Calculated properties

tetragonal potassium uranate (space group #139)
functional: r2SCAN
position of the strongest infrared absorption band: 455 1/cm
IR intensity of the most intense mode: 4168 km/mol
total intensity of the IR-active modes: 6640 km/mol
highest polar longitudinal optical phonon frequency: 782 1/cm

SrCoRhO6 (space group P1)
functional: r2SCAN+U and HSE06
position of the strongest infrared absorption band: 482 1/cm
IR intensity of the most intense mode: 3714 km/mol
total intensity of the IR-active modes: 9192 km/mol
highest polar longitudinal optical phonon frequency: 685 1/cm

orthorhombic Sr2ScInS5 (space group #36)
functional: r2SCAN
position of the strongest infrared absorption band: 211 1/cm
IR intensity of the most intense mode: 499 km/mol
total intensity of the IR-active modes: 4099 km/mol
highest polar longitudinal optical phonon frequency: 378 1/cm

ZnInGaTe4 (space group I-4)
functional: r2SCAN+rVV10 and r2SCAN
position of the strongest infrared absorption band: 195 1/cm
IR intensity of the most intense mode: 261 km/mol
total intensity of the IR-active modes: 1010 km/mol
highest polar longitudinal optical phonon frequency: 222 1/cm

Sr2PdIrO6 (space group C2/m)
functional: r2SCAN and HSE06
position of the strongest infrared absorption band: 596 1/cm
IR intensity of the most intense mode: 2176 km/mol
total intensity of the IR-active modes: 9516 km/mol
highest polar longitudinal optical phonon frequency: 725 1/cm

Ag2MgGeS4 (space group I-4)
functional: r2SCAN
position of the strongest infrared absorption band: 335 1/cm
IR intensity of the most intense mode: 706 km/mol
total intensity of the IR-active modes: 2222 km/mol
highest polar longitudinal optical phonon frequency: 411 1/cm

monoclinic Zn2NiTa2O8 (space group #15)
functional: r2SCAN+U and HSE06
position of the strongest infrared absorption band: 494 1/cm
IR intensity of the most intense mode: 1263 km/mol
total intensity of the IR-active modes: 11719 km/mol
highest polar longitudinal optical phonon frequency: 848 1/cm

tetragonal rubidium tetrafluoroaluminate (space group #123)
functional: r2SCAN
position of the strongest infrared absorption band: 329 1/cm
IR intensity of the most intense mode: 617 km/mol
total intensity of the IR-active modes: 1707 km/mol
highest polar longitudinal optical phonon frequency: 773 1/cm

triclinic AuSiF6 (space group #2)
functional: r2SCAN and HSE06
position of the strongest infrared absorption band: 595 1/cm
IR intensity of the most intense mode: 997 km/mol
total intensity of the IR-active modes: 3105 km/mol
highest polar longitudinal optical phonon frequency: 923 1/cm

Ti3V2O9 (space group C2/c)
functional: r2SCAN+U and HSE06
position of the strongest infrared absorption band: 289 1/cm
IR intensity of the most intense mode: 3103 km/mol
total intensity of the IR-active modes: 25123 km/mol
highest polar longitudinal optical phonon frequency: 834 1/cm

LaAgNb2O7 (space group I-4m2)
functional: r2SCAN
position of the strongest infrared absorption band: 155 1/cm
IR intensity of the most intense mode: 4772 km/mol
total intensity of the IR-active modes: 15961 km/mol
highest polar longitudinal optical phonon frequency: 889 1/cm

tetragonal PtSnO4 (space group #109)
functional: r2SCAN
position of the strongest infrared absorption band: 688 1/cm
IR intensity of the most intense mode: 1143 km/mol
total intensity of the IR-active modes: 3724 km/mol
highest polar longitudinal optical phonon frequency: 752 1/cm

AgGaSiS4 (space group I-4)
functional: r2SCAN
position of the strongest infrared absorption band: 523 1/cm
IR intensity of the most intense mode: 964 km/mol
total intensity of the IR-active modes: 2553 km/mol
highest polar longitudinal optical phonon frequency: 552 1/cm

trigonal BaRu2O6 (space group #162)
functional: PBEsol+U
position of the strongest infrared absorption band: 481 1/cm
IR intensity of the most intense mode: 8854 km/mol
total intensity of the IR-active modes: 11363 km/mol
highest polar longitudinal optical phonon frequency: 648 1/cm

orthorhombic BaAg2SiS4 (space group #23)
functional: r2SCAN
position of the strongest infrared absorption band: 501 1/cm
IR intensity of the most intense mode: 628 km/mol
total intensity of the IR-active modes: 2602 km/mol
highest polar longitudinal optical phonon frequency: 536 1/cm

triclinic BaBi2F12 (space group #2)
functional: r2SCAN+rVV10 and r2SCAN
position of the strongest infrared absorption band: 538 1/cm
IR intensity of the most intense mode: 403 km/mol
total intensity of the IR-active modes: 2413 km/mol
highest polar longitudinal optical phonon frequency: 617 1/cm

rhombohedral CaBiO3 (space group #146)
functional: r2SCAN
position of the strongest infrared absorption band: 236 1/cm
IR intensity of the most intense mode: 674 km/mol
total intensity of the IR-active modes: 3954 km/mol
highest polar longitudinal optical phonon frequency: 604 1/cm

NiSeO3 (space group Pnma)
functional: r2SCAN+U and HSE06
position of the strongest infrared absorption band: 647 1/cm
IR intensity of the most intense mode: 660 km/mol
total intensity of the IR-active modes: 2799 km/mol
highest polar longitudinal optical phonon frequency: 796 1/cm

Ho2SiO4Se (space group Pbcm)
functional: r2SCAN
position of the strongest infrared absorption band: 949 1/cm
IR intensity of the most intense mode: 957 km/mol
total intensity of the IR-active modes: 5956 km/mol
highest polar longitudinal optical phonon frequency: 1004 1/cm

KBi2CuS4 (space group Cmc21)
functional: r2SCAN
position of the strongest infrared absorption band: 44 1/cm
IR intensity of the most intense mode: 1069 km/mol
total intensity of the IR-active modes: 5487 km/mol
highest polar longitudinal optical phonon frequency: 279 1/cm

monoclinic Cu5MnF12 (space group #12)
functional: PBEsol+U
position of the strongest infrared absorption band: 472 1/cm
IR intensity of the most intense mode: 1190 km/mol
total intensity of the IR-active modes: 4177 km/mol
highest polar longitudinal optical phonon frequency: 569 1/cm

ZnIrF6 (space group P-31c)
functional: r2SCAN and HSE06
position of the strongest infrared absorption band: 521 1/cm
IR intensity of the most intense mode: 731 km/mol
total intensity of the IR-active modes: 2139 km/mol
highest polar longitudinal optical phonon frequency: 650 1/cm

orthorhombic barium nonahydridorhenate (space group #63)
functional: r2SCAN
position of the strongest infrared absorption band: 1881 1/cm
IR intensity of the most intense mode: 1266 km/mol
total intensity of the IR-active modes: 4831 km/mol
highest polar longitudinal optical phonon frequency: 2137 1/cm

monoclinic Zn2Mn3O8 (space group #12)
functional: r2SCAN+U and HSE06
position of the strongest infrared absorption band: 465 1/cm
IR intensity of the most intense mode: 2515 km/mol
total intensity of the IR-active modes: 11324 km/mol
highest polar longitudinal optical phonon frequency: 749 1/cm

hexagonal molybdenum disulphide (space group #187)
functional: r2SCAN+rVV10 and r2SCAN
position of the strongest infrared absorption band: 385 1/cm
IR intensity of the most intense mode: 37.9 km/mol
total intensity of the IR-active modes: 39.7 km/mol
highest polar longitudinal optical phonon frequency: 472 1/cm

triclinic titanium tetrafluoride (space group #2)
functional: r2SCAN+rVV10 and r2SCAN
position of the strongest infrared absorption band: 531 1/cm
IR intensity of the most intense mode: 391 km/mol
total intensity of the IR-active modes: 1830 km/mol
highest polar longitudinal optical phonon frequency: 850 1/cm

Ba8V7O22 (space group C2/m)
functional: r2SCAN+U and PBEsol+U
position of the strongest infrared absorption band: 668 1/cm
IR intensity of the most intense mode: 3546 km/mol
total intensity of the IR-active modes: 32897 km/mol
highest polar longitudinal optical phonon frequency: 911 1/cm

Al4B6O15 (space group R3)
functional: r2SCAN
position of the strongest infrared absorption band: 1235 1/cm
IR intensity of the most intense mode: 3492 km/mol
total intensity of the IR-active modes: 22579 km/mol
highest polar longitudinal optical phonon frequency: 1499 1/cm

BaZn2F6 (space group P-31m)
functional: r2SCAN
position of the strongest infrared absorption band: 318 1/cm
IR intensity of the most intense mode: 659 km/mol
total intensity of the IR-active modes: 1916 km/mol
highest polar longitudinal optical phonon frequency: 453 1/cm

orthorhombic Sc3GaO6 (space group #36)
functional: r2SCAN
position of the strongest infrared absorption band: 394 1/cm
IR intensity of the most intense mode: 1558 km/mol
total intensity of the IR-active modes: 9315 km/mol
highest polar longitudinal optical phonon frequency: 753 1/cm

monoclinic RbBiO2 (space group #15)
functional: r2SCAN
position of the strongest infrared absorption band: 225 1/cm
IR intensity of the most intense mode: 1084 km/mol
total intensity of the IR-active modes: 2192 km/mol
highest polar longitudinal optical phonon frequency: 593 1/cm

hexagonal LaMg2ZnP3 (space group #194)
functional: r2SCAN
position of the strongest infrared absorption band: 282 1/cm
IR intensity of the most intense mode: 2478 km/mol
total intensity of the IR-active modes: 4373 km/mol
highest polar longitudinal optical phonon frequency: 423 1/cm